Simulation summary

## amorphous Y39Si33Al28 oxide
r2SCAN+rVV10 results
remark: a learned potential made the glass
harmonic heat capacity (500 K): 0.718 J/(g K)
harmonic heat capacity (600 K): 0.752 J/(g K)

## amorphous Ge–As–Te (34 at.% Ge, 26 at.% As and 40 at.% Te)
r2SCAN+rVV10 results
remark: a learned potential made the glass; this method failed its lab check; its conductivities tend to be low
Allen-Feldman thermal conductivity (600 K): 0.151 W/(m K)